- monoclinic W₂MoGe₃Si₃ (Cm): r2SCAN+rVV10 electronic DOS in a window of about ±0.4 eV centered on the Fermi energy 0.144 states/eV per atom
- MoCoNi2Si5 (I-4m2), neutral Ni-on-Co antisite, 45-atom cell: HSE03 electronic DOS in a window of about ±0.4 eV centered on the Fermi energy 0.318 states/eV per atom
- tetragonal Y₅AgCu₂ (I4/mcm), neutral copper vacancy defect, calculated in a cell of 32 atoms: PBEsol electronic DOS in a window of about ±0.4 eV centered on the Fermi energy 1.222 states/eV per atom
- Mg2MnIr5B2 (P4/mbm), Ru substituting for Ir (4-fold site), 1 in 20: PBEsol (remark: not the ground state) electronic DOS in a window of about ±0.4 eV centered on the Fermi energy 0.395 states/eV per atom, spin polarization near E_F 31.88 %, net spin magnetic moment per cell 10.87 μB, maximum site-projected spin moment 2.753 μB
- tetragonal Ti₂NbSi₂ (P4/mbm), scandium at the titanium position, 1 out of 12: HSE03 electronic DOS in a window of about ±0.4 eV centered on the Fermi energy 0.449 states/eV per atom
- hexagonal SrZnSn (P6₃/mmc), aluminum at the zinc position, 1 out of 8: LDA electronic DOS in a window of about ±0.4 eV centered on the Fermi energy 0.362 states/eV per atom
- cubic TaPtCu₄ (F4̄3m), nickel at the copper position, with 25% nickel: PBEsol+SOC (remark: doubtful: the average over energy may be far from the value at the Fermi level itself, and can even change the other way) electronic DOS in a window of about ±0.4 eV centered on the Fermi energy 0.504 states/eV per atom
- Sr3Ca5 (Cmmm), Y substituting for Sr (next to 10 Ca and 2 Sr), 8.33% Y: HSE06 electronic DOS in a window of about ±0.4 eV centered on the Fermi energy 0.957 states/eV per atom
- δ-AuSn (P6₃/mmc), silver at the gold position, with 12.5% silver: PBEsol electronic DOS in a window of about ±0.4 eV centered on the Fermi energy 0.368 states/eV per atom
- hexagonal Ca₂VIr₃ (P6₃/mmc), titanium at the vanadium position, 1 out of 6: MS-B86bl electronic DOS in a window of about ±0.4 eV centered on the Fermi energy 0.729 states/eV per atom
- monoclinic Au₅Ag₂Zn₅ (C2/m): HSE06 electronic DOS in a window of about ±0.4 eV centered on the Fermi energy 0.249 states/eV per atom
- monoclinic Mg₆Pd₈SbAs (P2/m): PBEsol electronic DOS in a window of about ±0.4 eV centered on the Fermi energy 0.343 states/eV per atom, mixing enthalpy with respect to R3̄m Mg₃Pd₄Sb and R3̄m Mg₃Pd₄As 1.311 meV atom⁻¹